Simulation summary

compound	space group	case	theory	remark	defect formation energy [eV]
RbScTl2I6	R3, rhombohedral	neutral antisite Sc on the Tl sublattice (site 2 of 2), 30-atom cell, μ_i = μ_i(pure element)	BLYP	doubtful: it includes the strain energy of another functional's geometry	0.15